Computed values

1. amorphous Al2O3 film surface with an areal OH density of 7.2/nm², reaction MoCl5 → MoCl4* + Cl* at a full inhibitor layer of CF3C2H4SH (bound by CF3C2H4SH + OH* → C3H4SF3* + H2O; 2.7 per nm²), 1.11 nm² cell, gas at 10 Pa: transition-state theory on optB88-vdW//r2SCAN+rVV10 (remark: not checked against measurements; a product has no bond to the surface, and might desorb; a surface atom is drawn up, over an unknown barrier; from a constrained structure, not a true saddle; one patch of a glass that a learned potential made; other bonds change too; the product can fall back, so it assumes a further step that takes 1 s; the slab has a lower form; with estimated vibrations) log10 of the net rate per site in s⁻¹, ignoring competing reactions (250 °C) -2.3, log10 of the net rate per site in s⁻¹, ignoring competing reactions (400 °C) -1.1, log10 of the net rate per site in s⁻¹, ignoring competing reactions (550 °C) -3.3
2. amorphous indium gallium zinc oxide with an atomic ratio of In:Ga:Zn = 1:1:2, In atom (bonded to 6 O; 2.82 Å from the defect) at interstitial H (charge -1; as a hydroxyl; nearest metals Ga at 2.3 Å, Zn at 2.4 Å, Zn at 2.5 Å, Ga at 2.6 Å and In at 2.8 Å): DFT-r2SCAN (remark: not checked against measurements; a learned potential made the glass; metals trap two of the electrons, and in HSE06 such forms are almost never as stable as charge +1; includes a lasting rearrangement of the glass; without the cell's charged background, about 0.2 eV higher per unit of positive charge; with the core hole its sign may differ) initial-state In 1s binding-energy shift (relative to its element's mean in the defect-free film) -0.35 eV, initial-state In 1s binding-energy shift (relative to the same atom without the defect) -0.18 eV
3. single gas-phase pair of neutral Cl and Y atoms, lowest electronic state found: scalar-relativistic r2SCAN highest occupied orbital energy (1.8 Å apart) -3.68 eV, highest occupied orbital energy (2 Å apart) -3.86 eV, highest occupied orbital energy (2.2 Å apart) -4.06 eV
4. AlH2(N(CH3)2) on RhAl(110), mixed Al/Rh termination: detailed balance with unit sticking on RPBE//rev-vdW-DF2 (remark: the same calculation in rev-vdW-DF2 missed its lab check on binding energies) log10 of the desorption rate constant in s⁻¹ (200 °C) -10.2, log10 of the desorption rate constant in s⁻¹ (300 °C) -5.7, log10 of the desorption rate constant in s⁻¹ (400 °C) -2.5
5. single gas-phase pair of neutral Ru and Tl atoms, lowest electronic state found, head-on collision, by centre-of-mass energy: scalar-relativistic LDA (remark: not checked against measurements; lacks spin-orbit coupling, which matters here) distance of closest approach (at 1 eV) 1.974 Å, distance of closest approach (at 3 eV) 1.894 Å, distance of closest approach (at 10 eV) 1.728 Å, distance of closest approach (at 30 eV) 1.511 Å, distance of closest approach (at 100 eV) 1.239 Å
6. bare (0001) face of beta-Si3N4, surface N atom (bonded to 3 Si; 0.4 Å below the adsorbate-free surface's top heavy atom; one of 2 alike) beside reacted WF6 (split into F4W (on N and Si) and 2 × F (on Si)), coverage 0.67 per nm²: r2SCAN on r2SCAN+rVV10 geometries (remark: the surface is metastable, as it has a lower form; other products may be lower) Bader charge of N (ground state) -2.24 e, Bader charge of N (with the core hole, counting its charge) -1.68 e, range of the initial-state N 1s shifts over the like atoms (highest less lowest) 0.12 eV
7. amorphous InZnO_x (In/Zn = 1/1), O atom (neighbours Zn at 1.97 Å (which has 3 O), In at 2.12 Å (5 O), In at 2.23 Å (5 O), In at 2.27 Å (6 O); 2.7 Å from the defect) at an O vacancy (charge +2; the missing O was bonded to 2 In and 2 Zn; nearest metals Zn at 2.3 Å, In at 2.5 Å, In at 2.7 Å, Zn at 3.1 Å and Zn at 3.2 Å): r2SCAN ΔSCF (remark: not checked against measurements; a learned potential made the glass; without the cell's charged background, about 0.2 eV higher per unit of positive charge) core-level O 1s binding-energy shift (relative to its element's mean in the defect-free film) 0.39 eV
8. single gas-phase pair of neutral Co and In atoms, lowest electronic state found, spin-unrestricted: scalar-relativistic r2SCAN (remark: spin-contaminated, so the true ground state's may differ) net number of unpaired spins (0.3 Å apart) 0.00, net number of unpaired spins (0.45 Å apart) 2, net number of unpaired spins (1.4 Å apart) 0.00, net number of unpaired spins (1.8 Å apart) 2